{"compound": "NaAuS2", "space_group": "C2/m", "method": "DFT-PBEsol", "avg. NN distance at the S site (2 neighbors) [angstrom]": 2.354}
{"compound": "monoclinic ordered In0.5Al0.5S", "space_group": "No. 15", "method": "DFT-PBEsol", "avg. NN distance at the S site (2 neighbors) [angstrom]": 2.270}